Simulation summary

When monoclinic Zn<sub>3</sub>Ir<sub>2</sub>La<sub>2</sub> (C2/m, No. 12) is calculated with r2SCAN, the principal EFG component V<sub>zz</sub> at the Ir site is 36.5 ×10²¹ V/m² and the Ir quadrupolar asymmetry parameter η<sub>Q</sub> is 0.66.

When the Zn (0001)/Ga-ended Ti<sub>2</sub>GaC (0001) interface is calculated with r2SCAN+rVV10, the metal–substrate work of adhesion W<sub>a</sub> (not exceeding 2σ_metal) is 1.31 J/m2.

When hole transport in SC16 GaAs is calculated with HSE06 + SOC, the S at carrier concentration 1e+18 cm⁻³ and T = 600 K is -56 μV K⁻¹, the S at carrier concentration 1e+19 cm⁻³ and T = 600 K is 104 μV K⁻¹, the S at carrier concentration 1e+20 cm⁻³ and T = 600 K is 149 μV K⁻¹ and the S at carrier concentration 1e+21 cm⁻³ and T = 600 K is 56 μV K⁻¹.

We ran r2SCAN with HSE06 band edges on the Pb<sub>Bi</sub> defect in orthorhombic BiYO<sub>3</sub> (Pnma, No. 62) (in the growth that favours it most) and found that its formation energy at the VBM for charge state +1 is -0.01 eV.

We ran r2SCAN on tetragonal VTe<sub>4</sub> (P4/mcc, No. 124) and found that its Θ<sub>CW</sub> is -229 K.

We ran r2SCAN on monoclinic Cr<sub>2</sub>Sm<sub>2</sub>C<sub>3</sub> (C2/m, No. 12) and found that its formation energy is -0.28 eV atom⁻¹.

When tetragonal NiFe<sub>3</sub> (I4/mmm, No. 139) is calculated with r2SCAN + SOC, the MAE density is -0.075 MJ/m³ and the magnetic anisotropy energy (MAE) is -0.0055 meV per magnetic atom.

When monoclinic La<sub>2</sub>Ca<sub>2</sub>N<sub>3</sub> (C2/m, No. 12) is calculated with r2SCAN, the calculated lowest direct bandgap is 0.44 eV.

We ran r2SCAN+rVV10 with HSE06 band edges on the high-temperature BaSiO<sub>3</sub> (001)/cubic CsPbCl<sub>3</sub> (100) interface (remark: this method missed its lab check) and found that its conduction band offset ΔE<sub>c</sub> (positive if lower in CsPbCl<sub>3</sub>) is 2.83 eV.

When tetragonal Mn<sub>2</sub>YLaSi<sub>2</sub> (P4mm, No. 99) is calculated with r2SCAN + SOC, the m<sub>L</sub>(Mn) with spins along the c direction is 0.002 μB and the m<sub>orb</sub>(Mn) for M ∥ a is 0.007 μB.

We ran r2SCAN on Na2MgSiO4 (Pna21) (at 300 K) and found that its phonon frequency below which 50% of the heat is carried for a grain size of 100 nm is 128 cm-1.

We ran HSE06 on the S<sub>i</sub> defect in rhombohedral TiS<sub>2</sub> (R-3m, No. 166) and found that its (0/2+) charge transition level above the VBM is 0.39 eV and its (0/2+) charge transition level below the CBM is 0.26 eV.

We ran r2SCAN on tetragonal Co<sub>2</sub>B (I4/mcm, No. 140) and found that its smallest principal Drude plasma energy ħω_p is 3.86 eV and its lowest plasmon frequency is 23.78 eV.

When monoclinic IrLaSi (P2<sub>1</sub>/c, No. 14) is calculated with r2SCAN, the absolute value of eQV_zz/h at the iridium nucleus is 963 MHz and the highest nuclear quadrupole resonance frequency of iridium is 489 MHz.

We ran r2SCAN with HSE06 band edges on the Mo<sub>As</sub> defect in orthorhombic NaW<sub>2</sub>O<sub>9</sub>As (P2<sub>1</sub>2<sub>1</sub>2<sub>1</sub>, No. 19) (in the growth that favours it most) (remark: further charges may be stable) and found that its formation energy with the Fermi level at midgap is -0.43 eV.

When the In<sub>La</sub> defect in orthorhombic InLaSrO<sub>4</sub> (Pca2<sub>1</sub>, No. 29) (in the growth that favours it most) is calculated with r2SCAN with HSE06 band edges, the formation energy at the VBM for charge state +1 is 0.22 eV.

When TiVCu (P4/nmm) is calculated with r2SCAN + SOC, the MAE density is 0.012 MJ/m³ and the magnetic anisotropy energy (MAE) is 0.0033 meV per magnetic atom.

When the Mössbauer hyperfine parameters of 197Au in orthorhombic InAuPd<sub>2</sub> (Pmma, No. 51) is calculated with r2SCAN, the Au quadrupole splitting is -0.57 mm/s, the principal EFG component V<sub>zz</sub> at the Au site is -4.72 ×10²¹ V/m² and the Au quadrupolar asymmetry parameter η<sub>Q</sub> is 0.94.

When tetragonal PdB<sub>2</sub>O<sub>4</sub> (I-42d, No. 122) is calculated with r2SCAN, the effective mass of the electron polaron is 1.9 m₀.

When the Mössbauer hyperfine parameters of 193Ir in tetragonal IrRh<sub>3</sub>La<sub>2</sub>P<sub>4</sub> (P-4m2, No. 115) is calculated with r2SCAN, the Ir quadrupole splitting is -2.78 mm/s, the principal EFG component V<sub>zz</sub> at the Ir site is -18.0 ×10²¹ V/m² and the Ir quadrupolar asymmetry parameter η<sub>Q</sub> is 0.00.

We ran r2SCAN on monoclinic Cd<sub>3</sub>O<sub>2</sub>S (Cc, No. 9) and found that its one-dimensional r.m.s. amplitude of vibration of cadmium atoms at 0 K is 0.045 angstrom, its one-dimensional r.m.s. amplitude of vibration of oxygen atoms at 0 K is 0.059 angstrom and its one-dimensional r.m.s. amplitude of vibration of sulfur atoms at 0 K is 0.055 angstrom.

We ran HSE06 + SOC on tetragonal GaHg<sub>2</sub>CuTe<sub>4</sub> (I-42m, No. 121) and found that its intrinsic Seebeck coefficient at 300 K with DOS scattering is -616 μV K⁻¹, its intrinsic Seebeck coefficient at 600 K with DOS scattering is -307 μV K⁻¹ and its intrinsic Seebeck coefficient at 900 K with DOS scattering is -203 μV K⁻¹.

We ran r2SCAN on the Mössbauer hyperfine parameters of 189Os in rutile-type OsO<sub>2</sub> and found that its Os Mössbauer quadrupole coupling constant e²qQ is -18.59 mm/s, its principal EFG component V<sub>zz</sub> at the Os site is -26.1 ×10²¹ V/m² and its Os quadrupolar asymmetry parameter η<sub>Q</sub> is 0.14.

When monoclinic V<sub>2</sub>GaBiS<sub>6</sub> (P2<sub>1</sub>/m, No. 11) is calculated with r2SCAN+rVV10 shifted to the HSE06 gap, the index of refraction along a at a wavelength of 589 nm is 2.75, the refractive index along c* at a wavelength of 589 nm is 3.35 and the index of refraction for b-polarized light (589 nm) is 3.88.